Calculated properties

- MgLa2Zn (P4/mmm): vdW-DF2 E_form -0.27 eV atom⁻¹